Simulation summary

Within r2SCAN+rVV10 with HSE06 band edges, substitutional magnesium on the bismuth site (Mg_Bi) in Bi2Se3 [C2/m] (site 4i at 0.23 0 0.7, in the growth that favours it most) is found to have a formation energy ΔEf with the Fermi level at the center of the bandgap of 0.41 eV.
Substitutional aluminum on the tin site (Al_Sn) in TiSn7O16 [Immm] (site 4i at 0 0 0.25) was studied in r2SCAN with HSE06 band edges, where its 0–0 transition energy for electron capture starting from charge state 0 equals 2.61 eV, its relaxation energy E_rel (electron capture, initial charge 0) equals 1.00 eV, its ⟨ħω⟩ (e⁻ capture, initial q = 0) equals 61 meV, its lower bound on the electron–phonon coupling strength (Huang–Rhys S) for electron capture at defect charge 0 equals 16.5, its configuration-coordinate crossing-point barrier for electron capture by the 0 charge state equals 0.64 eV and its luminescence peak if a centre of charge 0 captures an electron radiatively equals 1.60 eV.
Within DFT-r2SCAN, a (110)-oriented Ti7VN8 surface [Fm-3m] (outermost layer Ti4N4, subsurface Ti3VN4 and, on the other side, outermost layer Ti3VN4, subsurface Ti4N4) is found to have a mean surface energy γ of 2.94 J/m^2 and a mean tensile surface stress averaged over in-plane directions of 1.3 N/m.
Within DFT-r2SCAN, a (010)-oriented Li3TaO4 surface [Pmn21] (outermost layer 2 Li, subsurface 2 O, from the bulk band edges) is found to have a CBM depth below vacuum of 0.72 eV.